DFT (r2SCAN) predicts that wurtsalt ZnZrN2 has a density of 6.23 g/cm³, an energy above competing phases of -57 meV/atom and a cohesive energy of 5.30 eV/atom.

DFT (r2SCAN) predicts that Fe7Ga5Al19 in R-3 has an energy of formation of -0.15 eV per atom.